First-principles data

| Compound | Symmetry | System | Theory | Remark | Result |
|---|---|---|---|---|---|
| SrMoO4 | P21/c | - | DFT-LDA | - | theoretical band gap 4.35 eV |
| In2Ga5Sb7 | Cm | Si substituting for Sb (site 3 of 7), 1 in 21 | GGA-PBEsol | doubtful | substitution energy 0.67 eV |
| Sr2CaPt4Ga3 | C222, #21 | Au at the Pt position (site 3 of 3), 1 out of 12 | r2SCAN meta-GGA | - | substitution energy 0.50 eV |
| Hg2Mo2O7 | P2/c | V substituting for Mo, 1 in 8 | GGA-PBEsol | doubtful: this method may have relaxed the cell to another structure than the given one | substitution energy 0.74 eV |
| Ta2Pt | I4/mmm, #139 | - | EAM (force field) | doubtful: it relaxed to a cell whose proportions differ from the given one's by over 8% | lowest optical phonon at the zone centre (negative if imaginary) 56.26 cm⁻¹ |
| LaTl5S4 | P-1, #2 | neutral O interstitial defect, 30-atom host supercell, chemical potentials taken from the elemental phases | HSE06 hybrid DFT | doubtful: it includes the strain energy of another functional's geometry | formation energy -0.11 eV |
| Zr4CoPt | P4/mcc | - | PET-OMat-S (machine-learned potential) | - | volume 19.5 Å³ per atom |
| CdHgS2 | P3m1, #156 | Cl at the S position (next to 4 Cd), 1 out of 16 | GGA-PBEsol | - | theoretical gap between filled and empty levels 0.000 eV |
| Cu2ZnGeS2Te2 | Fmm2, #42 | Ga at the Ge position, 1 out of 4 | r2SCAN meta-GGA | - | lattice constant a 7.789 Å; lattice constant b 8.105 Å; lattice constant c 11.44 Å; mean distance from the doped site to its 4 nearest neighbours 2.458 Å; change in volume per atom -0.327 % |
| alpha-Ge3N4 | - | Rh at the Ge position (site 2 of 2), 1 out of 12 | MACE-MPA-0 (machine-learned potential) | - | substitution energy 4.14 eV |
| In2PAs | Cm | Si substituting for In (site 1 of 8), 1 in 16 | r2SCAN+rVV10 | - | theoretical widest gap near the Fermi level 0.461 eV; theoretical gap between filled and empty levels 0.000 eV |
| Y3C | R-3m, #166 | - | optB88-vdW | - | density of states within about 0.2 eV of the Fermi level 1.122 states/eV per atom; mean Fermi velocity 1.854 10⁵ m/s |
| La6PSb5 | C2/m, #12 | - | HISS | - | density of states within about 0.4 eV of the Fermi level 0.084 states/eV per atom |
| stillwellite-type BaBPO5 | - | N at the O position (next to 1 B and 1 P), 1 out of 15 | mBJ | - | net spin moment of the cell 1 μB; largest spin moment on one atom 0.601 μB |
| (11-20) CoPt3Cu3 surface | R3m, #160 | thickness t = 5.3 Å | DFT-LDA | - | work function 5.14 eV |
| Ti2NbMn3 | P4/mmm, #123 | neutral Ti monovacancy, 24-atom host supercell, chemical potentials taken from the elemental phases | GGA-PBEsol | - | formation energy 4.73 eV |
| Mg6PSe5 | R3m | far pair | r2SCAN+rVV10 | - | net spin moment of the cell 2 μB; largest spin moment on one atom 0.462 μB; interaction energy of the pair (negative for attraction) -0.049 eV |
| Ga2GeS | I-42d | (110) surface, 15.8 Å film | HSEsol | - | theoretical band gap 1.52 eV |
| Ti2Pt2S6TeSe | P1 | - | MACE-MPA-0+D3(BJ) (machine-learned potential) | - | shear modulus (Hill average) 22.23 GPa; Young's modulus (Hill average) 57.63 GPa; highest zone-centre vibration of the computed cell 369.9 cm⁻¹; Poisson's ratio (Hill average) 0.296 |
| AgOF | C2/m | (010) surface, 9.6 Å film | HSE06 hybrid DFT | - | ionization energy 6.27 eV |
| KNaLiLaI6 | R3, #146 | - | DFT-LDA | - | volume 37.3 Å³ per atom |
| NaLi2CrO4 | I-42m, #121 | - | HSE06 hybrid DFT | - | magnetic moment 0.12 μB per atom |
| MgScZr2 | Pmm2, #25 | - | GGA-PBEsol | - | density of states within about 0.2 eV of the Fermi level 1.022 states/eV per atom; mean Fermi velocity 2.233 10⁵ m/s; shear modulus (Hill average) 33.68 GPa; Young's modulus (Hill average) 86.33 GPa; Poisson's ratio (Hill average) 0.282; longitudinal speed of sound in a polycrystal 4.876 km/s |
| YIn6 | - | (100) film, about 10 Å thick, with Sn for the outermost In | r2SCAN meta-GGA | - | theoretical band gap 0.00 eV |
| scheelite SrWO4 | I41/a | Cu substituting for W, 1 in 8 | B3LYP | - | theoretical widest gap near the Fermi level 2.547 eV; theoretical gap between filled and empty levels 2.547 eV; net spin moment of the cell 5 μB; largest spin moment on one atom 0.915 μB |
| HfFePtAl | F-43m, #216 | - | r2SCAN meta-GGA | - | density of states within about 0.2 eV of the Fermi level 0.354 states/eV per atom; mean Fermi velocity 4.449 10⁵ m/s; spin polarisation near the Fermi level 48.53 %; largest spin moment on one atom 1.387 μB |
| Mg2ZrIr3 | P2/m, #10 | Ti at the Zr position, 1 out of 8 | r2SCAN meta-GGA | - | substitution energy 0.03 eV |
| Hf4Zr2CN5 | C2/m, #12 | As at the N position (site 2 of 3), 1 out of 15 | r2SCAN meta-GGA | - | lattice constant a 5.671 Å; lattice constant b 9.808 Å; lattice constant c 5.668 Å; mean distance from the doped site to its 6 nearest neighbours 2.490 Å; change in volume per atom 3.833 % |
| MnAu2Ag | I-4m2, #119 | - | HSE06 hybrid DFT | - | magnetic moment 1.15 μB per atom |
| PtAu2 | I4/mmm | neutral Au interstitial, 27-atom cell, Pt-rich | optB86b-vdW | doubtful: it includes the strain energy of another functional's geometry | formation energy 6.27 eV |
| In4AlP2As3 | P1, #1 | neutral P on the In site (site 3 of 4), 30-site supercell | HISS | - | theoretical widest gap near the Fermi level 0.698 eV; theoretical gap between filled and empty levels 0.698 eV |
| Ti6N5 | C2/m | (110) surface, 12.8 Å film | HISS | - | work function 3.17 eV |